Simulation summary

interstitial C near the interface of SiO2 on the polar faces of 4H-SiC, 6.1 Å into the 4H-SiC from interface 2, the C face, (000-1), of 4H-SiC against SiO2, bonded to 1 C + 2 Si at charge +2, bonded to 4 Si at charge -2
functional: HSE06 hybrid DFT
remark: one site in one model; this method missed its lab check
transition level above valence band of 4H-SiC (+1/0): 1.52 eV
transition level below conduction band of 4H-SiC (+1/0): 1.61 eV
transition level above valence band of amorphous SiO2 (+1/0): 3.97 eV
transition level below conduction band of amorphous SiO2 (+1/0): 3.50 eV

p(2×1)-O/Mo(110) (0.5 ML, threefold hollow), Cl atom (bonded to Ti; one of 2 alike) of intact adsorbed TiCl4, coverage 0.89 per nm²
functional: PBEsol ΔSCF on r2SCAN+rVV10 geometries
remark: not checked against measurements; partly dissociated, with a bond stretched by over 18%; at best metastable, as a reacted form is lower
core-level Cl 2p3/2 binding-energy shift (relative to Cl bonded to Ti in gaseous TiCl4, after adding the adsorbate-free surface's work function): -2.89 eV

adsorbate-free CoSi2(111) cut to expose an intact Si-Co-Si sandwich layer, surface Si atom (bonded to 3 Co and 3 Si, and to C of the adsorbate; 0.1 Å below the adsorbate-free surface's top heavy atom; one of 2 alike) beside intact adsorbed hexafluorobutadiene, coverage 0.91 per nm²
functional: r2SCAN+rVV10
remark: at best metastable, as a reacted form is lower
shortest bond length Si-Co: 2.29 Å
longest bond length Si-Co: 2.31 Å
shortest bond length Si-Si: 2.54 Å
longest bond length Si-Si: 2.58 Å
bond length Si-C (to the adsorbate): 1.99 Å

Al in place of Hf paired with a vacancy of O at the 180° domain wall on (010) in polar orthorhombic (Pca21) HfO2, with the tetragonal pattern kept and the polar layers in register, charge +1, defect at (0, 0, 0) and (-0.25, -0.25, 0.25) of the non-polar parent's cell, 3-fold O site, one defect per 53 Å² of wall
functional: LDA on r2SCAN+rVV10 geometries
remark: not checked against measurements; the wall slides freely from some places; the wall is held partway through a step, so it depends on the defects' spacing; uncorrected for its images' field, which can attract the wall
binding energy to the wall (positive if they attract): 1.298 eV